| Formula | Symmetry | Theory | Magnetic moment per atom [μB per atom] |
|---|---|---|---|
| cubic Ti<sub>3</sub>Sb | - | DFT-PBEsol | 0.00 |
| molybdenum rhenium silicide (Mo<sub>4</sub>ReSi<sub>3</sub>) | I4/mcm, no. 140 | DFT-r2SCAN | 0.00 |
| radium hafnium titanium oxide (Ra<sub>6</sub>Hf<sub>5</sub>TiO<sub>18</sub>) | C2/m, no. 12 | DFT-r2SCAN | 0.00 |
| OF | C2, no. 5 | r2SCAN+rVV10 | 0.00 |
| AlSbO<sub>4</sub> | Cmmm, no. 65 | DFT-HSE06 | 0.00 |
| ScZrPd6 | P63/mmc | DFT-r2SCAN | 0.00 |
| platinum selenide (Pt<sub>3</sub>Se<sub>4</sub>) | R-3m, no. 166 | optB86b-vdW | 0.00 |
| copper chromium oxide (CuCrO<sub>2</sub>) | R-3m, no. 166 | DFT-r2SCAN | 0.00 |
| ZnCN<sub>2</sub> | P4<sub>2</sub>/mmc, no. 131 | r2SCAN+rVV10 | 0.00 |
| uranium molybdenum sulfide (UMo<sub>6</sub>S<sub>8</sub>) | R-3, no. 148 | DFT-HSE06 | 0.00 |
| platinum silicide (Pt<sub>2</sub>Si) | Fm-3m, no. 225 | DFT-r2SCAN | 0.00 |
| La<sub>3</sub>Y<sub>9</sub>Sc<sub>7</sub>Ga<sub>9</sub>Al<sub>3</sub>SbO<sub>48</sub> | R3, no. 146 | DFT-r2SCAN | 0.00 |